the reaction SiH4* + F* → SiH3* + HF* on Rh(111) precovered with 11.9 F per nm², 1.01 nm² cell
functional: rev-vdW-DF2
remark: this method missed its lab check on clean surfaces' barriers; it may split as it lands; a lower path, on which other bonds change too, may exist
E_a relative to separately adsorbed reactants: 0.89 eV

reaction H2* + Cl* → HCl* + H* on Si-terminated tetragonal MoSi2(112) precovered with 8.1 Cl per nm², surface cell area 1.24 nm²
functional: optB88-vdW//rev-vdW-DF2
remark: the same calculation in rev-vdW-DF2 missed its lab check on clean surfaces' barriers; the surface itself rearranges; the layer rearranges into a lower form than its reference; the layer has a lower arrangement that the search missed; may include a further rebuilding of the surface
E_a relative to separately adsorbed reactants: 1.32 eV
reverse activation energy relative to the separately adsorbed products: 1.34 eV

reaction Ru(cod)(CO)3* + O* → Ru(cyclo[CCH2CH2CHCHCH2CH2CH])(CO)3* + OH* on Ru(0001) precovered with 7.5 O per nm², 1.59 nm² cell, cod: 1,5-cyclooctadiene
functional: rev-vdW-DF2
remark: this method missed its lab check on clean surfaces' barriers; a ligand is bound by another atom than usual
E_a relative to separately adsorbed reactants: 1.79 eV

the reaction CH2CH(CH)O* + O* → CHCH(CH)O* + OH* on Ir(100)
functional: rev-vdW-DF2
remark: this method missed its lab check
E_a relative to separately adsorbed reactants: 1.07 eV

the reaction Co(Cp)* + H* → Co* + CpH* on Co/Si-terminated CoSi2(110)
functional: RPBE//rev-vdW-DF2
remark: the saddle is only one stage's, and another may be higher; DFT didn't follow the whole path
E_a relative to separately adsorbed reactants: 0.79 eV

surface reaction Pt(CH3)2(CO)2* + H* ⟶ Pt(CH3)(CO)2* + CH4* on the Pt(111) slab
functional: RPBE//rev-vdW-DF2
E_a relative to separately adsorbed reactants: 0.86 eV

reaction of adsorbed RuF5 with adsorbed Al to form adsorbed RuF4 and adsorbed AlF on Al/Ru-terminated RuAl(110)
functional: rev-vdW-DF2
remark: this method missed its lab check; the top lies below the separated reactants or products
E_a relative to separately adsorbed reactants: -0.04 eV

CH3O* + NH3* → CH3OH* + NH2* on HfN(100) (Hf/N termination)
functional: RPBE//rev-vdW-DF2
remark: a lower minimum lies just before the saddle; the top lies below the separated reactants or products
E_a relative to separately adsorbed reactants: 1.09 eV

the reaction Hf(N(CH3)2)3(Cp)* + H* → Hf(N(CH3)2)3* + CpH* on Si-terminated HfSi(210) (axes b < c < a)
functional: optB88-vdW//rev-vdW-DF2
remark: the same calculation in rev-vdW-DF2 missed its lab check; the path may rise further; only an estimate, as no saddle converged
E_a relative to separately adsorbed reactants: 0.54 eV

the reaction CH3N(C)CH2C(CH3)O* + O* → CH3N(C)CH2C(CH2)O* + OH* on Ni(111)
functional: RPBE//rev-vdW-DF2
remark: the barrier may be too low, as DFT didn't follow the whole path
E_a relative to separately adsorbed reactants: 0.51 eV

reaction MoO2(acac)2* + O* → MoO2(acac)* + CH3C(O)2CHC(CH3)O* on Mo(321), acac: acetylacetonate
functional: optB88-vdW//rev-vdW-DF2
remark: the same calculation in rev-vdW-DF2 missed its lab check; a lower path, on which other bonds change too, may exist; the barrier may be far too high, as the path may not begin at the reactant's lowest pose; only an estimate, as no saddle converged
E_a relative to separately adsorbed reactants: 2.25 eV

the reaction H2* + Cl* → HCl* + H* on Si-terminated C54-TiSi2(111) precovered with 10.3 Cl per nm², 1.36 nm² cell
functional: RPBE//rev-vdW-DF2
remark: the surface itself rearranges; the layer rearranges into a lower form than its reference; an adsorbed state may be short-lived; the layer has a lower arrangement that the search missed; the barrier may be far too high, as the path may not begin at the reactant's lowest pose; may include a further rebuilding of the surface; a lower path, on which other bonds change too, may exist
E_a relative to separately adsorbed reactants: 1.82 eV
reverse activation energy relative to the separately adsorbed products: 1.95 eV